formula	space group	theory	result
Rb2NaNp3O12	R-3m	r2SCAN	energy separation ΔE to the next valence band 0.15 eV
C20H24Cd2Cl4N2O4	P-1	HSE06	theoretical E_g^dir 2.92 eV; theoretical E_g (with SOC) 2.89 eV
C6H8CdN6O6	P21/c	r2SCAN+rVV10	effective mass of electrons 11.00 m_e
Cr1 Pt5 V4	P4/mmm	r2SCAN	Drude plasma energy ħΩ_p 3.85 eV; Fermi-surface rms average of v_F 3.64 ×10⁵ m/s; ρ_0 × λ 13.2 ×10⁻¹⁶ Ω m²; lowest free-carrier plasma energy 3.08 eV; max. plasma freq. 4.19 eV; ρλ along the most favorable axis 11.1 ×10⁻¹⁶ Ω m²